Calculated properties

- Zr(NEtMe)4 adsorbed on GaN(0001), with OH on three in four of the top Ga atoms and H2O on the rest, coverage 0.95 per nm², reacted: ZrC12H34N4 (with H2 from the surface, on O): RPBE-D3//r2SCAN+rVV10 (remark: not checked against measurements; the slab has an unscreened polarization field; the surface is metastable, as it has a lower form; other products may be lower) energy of reactive adsorption from the gas phase, negative for exothermic adsorption -1.91 eV
- MoO2Cl2 on bare Si(111)-(2×2) featuring adatoms and rest atoms, coverage 0.65 per nm², reacted: split into MoO2Cl (on Si) and Cl (on Si), 1 Mo-Cl bond opened: ωB97M-V//r2SCAN+rVV10 (remark: the same calculation in r2SCAN+rVV10 missed its lab check; other products may be lower) energy of reactive adsorption from the gas phase, negative for exothermic adsorption -4.86 eV